According to LAK on r2SCAN geometries, a Zn atom (neighbours O at 1.96, 1.97, 2.01 and 2.05 Å; nearest metal Ga at 2.91 Å; 2.12 Å from the defect) at an O vacancy (charge +2; the missing O was bonded to 2 In and 2 Zn; nearest metals Zn at 1.8 Å, Zn at 2.1 Å, In at 2.3 Å, In at 2.7 Å and Ga at 3.3 Å) in amorphous indium gallium zinc oxide with an atomic ratio of In:Ga:Zn = 2:1:1 (remark: such values missed their lab check; a learned potential made the glass; includes a lasting rearrangement of the glass) has a quadrupole coupling C_Q of ⁶⁷Zn of 17.9 MHz and a field-gradient asymmetry η of 0.42. According to r2SCAN+rVV10, W adatom on free-standing O-doped 1H-WS2 monolayer (one upper-face S replaced by O) (at its most stable site) (remark: a lower state that displaces an atom of the sheet isn't counted) has a height above the sheet's mid-plane of -1.58 Å, a Bader charge of W of 1.09 e, a Hirshfeld moment of W of 0.00 μB, a net spin moment of 0 μB, a shortest W-W distance of 2.25 Å and a shortest W-S distance of 2.27 Å. At the DFT (PBEsol) level, interstitial oxygen (O_{i}) diffusion in fluorite-type CoSi2 (path: the lowest for long-range travel) (remark: not checked against measurements) shows a lowest principal value of the saddle's elastic dipole less the ground state's orientation average (positive if it expands the crystal) of -4.1 eV, a middle principal value of the saddle's elastic dipole less the ground state's orientation average (positive if it expands the crystal) of -2.1 eV and a highest principal value of the saddle's elastic dipole less the ground state's orientation average (positive if it expands the crystal) of 5.7 eV. At the DFT (r2SCAN) level, Cl on O's site in amorphous In-Ga-Zn oxide (In:Ga:Zn = 1:2:1) (charge +1, as a chloride ion, with Cl bonded to Zn at 2.33 Å, Ga at 2.52 Å, In at 2.52 Å) (remark: a learned potential made the glass) shows a highest harmonic wavenumber of the defect's atoms, with the host held of 287 cm-1 and a Bader charge of that Cl of -0.64 e. According to r2SCAN-D4//ωB97X-D3(BJ), the electron-attachment-induced cleavage of vapor-phase C2H3 into neutral CH2C and the atomic hydrogen anion (parent molecule: vinyl radical) (remark: not checked against measurements) has a thermochemical threshold energy at 0 K of 2.97 eV. At the PBE0-D3(BJ)//ωB97X-D3(BJ) level, gaseous SiHF3 (name: trifluorosilane) (remark: this method's mean absolute error is over its lab check's limit; the ion is at best metastable) shows an adiabatic electron affinity of -0.59 eV. At the DFT (r2SCAN) level, an N dangling bond (backed by three Ga) with added H near the interface of Si3N4 on the polar faces of Al0.25Ga0.75N (at a depth of 1.0 Å in Al0.25Ga0.75N, measured from interface 2 between its N face (000-1) and Si3N4) (remark: one site in one model; shallow levels aren't counted; a lower structure may be missing) shows a stable charge across the gap of Al0.25Ga0.75N of 0.00 e. At the PBEsol ΔSCF on r2SCAN+rVV10 geometries level, a C atom (in C9H24HfN3; bonded to 3 H and N; one of 3 alike) of the adsorbed product of the step Ge-H* + Hf(NEtMe)4 → Ge-Hf(NEtMe)3* + HNEtMe on hydrogen-passivated Ge(100)-2×1 surface with a single H on every dimer atom (surface coverage 0.78 nm⁻²) (remark: not checked against measurements; the product may have lower forms) shows a core-level C 1s binding-energy shift (relative to C bonded to 3 H and N in gaseous Hf(NEtMe)4) of -0.64 eV. At the r2SCAN on r2SCAN+rVV10 geometries level, a free-standing (100) film of 6 cation layers cut from brookite (Pbca) TiO2 (indexed on a 9.2 × 5.4 × 5.1 Å cell, with 1 NH3 taken up on each face per 28 Å² cell) (remark: not checked against measurements; sensitive to the arrangement of H) shows a magnitude of the difference between its faces' vacuum levels of 0.00 eV. At the HISS level, oxygen vacancy with incorporated nitrogen near the interface between amorphous HfO2 and the amorphous InGa3Zn2O8 beneath it (z = 2.0 Å into amorphous HfO2, with z = 0 at interface 1) (remark: one site in one model; a metastable level in HSE06; includes a wider rearrangement of the stack; the same calculation in HSE06 missed its lab check) shows a transition level above valence band of amorphous InGa3Zn2O8 (+4/+3) of 3.65 eV and a transition level above valence band of amorphous InGa3Zn2O8 (+2/+1) of 2.70 eV. According to DFT (LDA), wurtzite ZnO with Ca on 8.33% of the cation sites ((0001) film at +2% biaxial strain, one quasi-random Zn44Ca4O48 cell) (remark: the same calculation in r2SCAN+rVV10 missed its lab check) has an optical permittivity perpendicular to c of 4.77 and an optical permittivity along c of 4.78. At the r2SCAN+rVV10 level, a titanium interstitial in 3R-MoS2 (remark: this charge state isn't settled) shows a distance from the Ti atom to its nearest neighbour, S (charge +1) of 2.40 Å.